Calculated properties

DFT (PBEsol) predicts that Hf2TiVN4 (space group P4mm) has a formation energy of -1.7 eV/atom.

DFT (PBEsol) gives monoclinic NiCu (space group C2/m, #12) a formation energy of 0.0 eV/atom.

SevenNet-0 (machine-learned potential) gives cubic Mo$_6$PtAl (space group Pm$\bar{3}$, #200) a formation energy of -0.3 eV/atom.

DFT-LDA gives rhombohedral Ga$_5$P$_3$As$_2$ (space group R3m, #160) (remark: doubtful: it includes the strain energy of another functional's geometry) a formation energy of -0.3 eV/atom.

r²SCAN+rVV10 gives trigonal WTaS$_3$Te (space group P3m1, #156) (remark: doubtful: it includes the strain energy of another functional's geometry) a formation energy of -0.8 eV/atom.

PBE+U predicts that cubic Gd$_3$Pt$_6$Ga$_2$ (space group Im$\bar{3}$m, #229) has a formation energy of -1.0 eV/atom.

MACE-MPA-0 (machine-learned potential) gives rhombohedral SrGeS$_3$ (space group R32, #155) a formation energy of -0.7 eV/atom.

PET-OMat-S (machine-learned potential) gives monoclinic Pt$_3$PdSiGe$_3$ (space group Pm, #6) a formation energy of -0.5 eV/atom.